DFT results

1. Al3VO6 (space group C2/c): r2SCAN+U (on a learned potential's structures, which DFT didn't relax again where its forces were small, with any size correction from that potential's own relaxations) migration barrier for interstitial H along the easiest path 1.17 eV
2. V7Te10 (space group C2/m), ion: H, by: interstitial, directions: 1: r2SCAN+rVV10 (on a learned potential's structures, which DFT didn't relax again where its forces were small, with any size correction from that potential's own relaxations) migration barrier for interstitial H along the easiest path 0.02 eV
3. MgMn2O3 (space group P-3m1), ion: H, by: interstitial, directions: 1: r2SCAN+U (on a learned potential's structures, which DFT didn't relax again where its forces were small, with any size correction from that potential's own relaxations) migration barrier for interstitial H along the easiest path 0.39 eV
4. rutile MnO2, ion: H, by: interstitial, directions: 1: r2SCAN+U (on a learned potential's structures, which DFT didn't relax again where its forces were small, with any size correction from that potential's own relaxations) migration barrier for interstitial H along the easiest path 0.68 eV
5. ScNbO4 (space group Cmcm), ion: H, by: interstitial, directions: 1: r2SCAN (on a learned potential's structures, which DFT didn't relax again where its forces were small, with any size correction from that potential's own relaxations) migration barrier for interstitial H along the easiest path 0.11 eV
6. MnP2O7 (space group Cmcm), ion: H, by: interstitial, directions: 1: r2SCAN+U (on a learned potential's structures, which DFT didn't relax again where its forces were small, with any size correction from that potential's own relaxations) migration barrier for interstitial H along the easiest path 0.39 eV
7. DyTaO4 (space group C2/c): r2SCAN (on a learned potential's structures, which DFT didn't relax again where its forces were small, with any size correction from that potential's own relaxations) migration barrier for interstitial H along the easiest path 0.42 eV
8. cubic spinel ZnIn2O4, ion: H, by: interstitial, directions: 1: r2SCAN (on a learned potential's structures, which DFT didn't relax again where its forces were small, with any size correction from that potential's own relaxations) migration barrier for interstitial H along the easiest path 0.48 eV
9. TiTa2O7 (space group C2/c), ion: H, by: interstitial, directions: 1: r2SCAN (on a learned potential's structures, which DFT didn't relax again where its forces were small, with any size correction from that potential's own relaxations) migration barrier for interstitial H along the easiest path 0.64 eV
10. InGa2AlO6 (space group P21/m), ion: H, by: interstitial, directions: 1: r2SCAN (on a learned potential's structures, which DFT didn't relax again where its forces were small, with any size correction from that potential's own relaxations) migration barrier for interstitial H along the easiest path 0.18 eV
11. Ta6MoN7 (space group P-6), ion: H, by: interstitial, directions: 1: r2SCAN (on a learned potential's structures, which DFT didn't relax again where its forces were small, with any size correction from that potential's own relaxations) migration barrier for interstitial H along the easiest path 1.50 eV
12. MgTi3V2Si2O16 (space group C2/m), ion: H, by: interstitial, directions: 1: r2SCAN (on a learned potential's structures, which DFT didn't relax again where its forces were small, with any size correction from that potential's own relaxations) migration barrier for interstitial H along the easiest path 0.06 eV